crystal  symmetry  method  p-type Fermi-level pinning energy relative to the G₀W₀ valence band maximum [eV]  n-type doping limit below the G0W0 CBM [eV]
triclinic Y₄Zr₃O₁₂ (yttrium zirconium oxide)  P1̄  r2SCAN for the defects, against the other code's G0W0 band edges  2.24  1.11
stannite Cu2HgSiTe4  I-42m  r2SCAN for the defects, against the other code's G0W0 band edges  -0.06  0.00
hexagonal LaSbSiO₆  P6̄c2  r2SCAN for the defects, against the other code's G0W0 band edges  3.51  2.08